First-principles data

[r²SCAN] interstitial H near the interface of monoclinic HfO2(001) on amorphous SiO2, 0.2 Å into the amorphous SiO2 from interface 2, bonded to 1 O at charge +2, bonded to 1 Hf + 1 Si at charge -1 (remark: one site in one model; the same calculation in HSE06 missed its lab check): transition level above valence band of monoclinic HfO2 (+1/-1) = 3.30 eV